formula & symmetry & expt. & method & enthalpy of formation [eV per atom] \\
\hline
thorium oxyselenide (ThOSe) & P4/nmm & - & r2SCAN+rVV10 & -3.3 \\
Ni$_{3}$La & R$\bar{3}$m & formation enthalpy -84.1 kJ/mol & DFT (r2SCAN) & -0.3 \\
Ba2ThAs2 & P-3m1 & - & DFT (PBEsol) & -1.1 \\
Pb$_{2}$Rh & I4/mcm & - & DFT (r2SCAN) & -0.1 \\
Ga$_{7}$Fe$_{13}$Mn$_{5}$Ge$_{3}$ & Pmm2 & - & DFT (r2SCAN) & -0.1 \\
BiSiI & P3m1 & - & r2SCAN+rVV10 & 0.0 \\
KRbSiF$_{6}$ & F$\bar{4}$3m & - & DFT (r2SCAN) & -3.4 \\
IrRhMgSi$_{2}$ & P4/nmm & - & DFT (r2SCAN) & -0.7 \\
TlCdGaS4 & I-4 & - & r2SCAN+rVV10 & -0.6 \\
Zn$_{4}$Cu$_{2}$Rh$_{2}$Y$_{3}$ & Immm & - & DFT (r2SCAN) & -0.5 \\
Sn$_{2}$Rb$_{2}$O$_{3}$ & Pmn2$_{1}$ & - & r2SCAN+rVV10 & -1.6 \\
trigonal lithium hexafluorozirconate & - & - & r2SCAN+rVV10 & -3.7 \\
B8 barium monoxide & - & BaO (Fm-3m): formation enthalpy -559 kJ/mol (298 K) & DFT (r2SCAN) & -2.7 \\
Sc$_{2}$SrSe$_{4}$ & Cmcm & - & r2SCAN+rVV10 & -2.1 \\
TlPd2S3 & R-3m & - & r2SCAN+rVV10 & -0.4 \\
Cu$_{2}$CsSi & P6$_{3}$/mmc & - & r2SCAN+rVV10 & 0.0 \\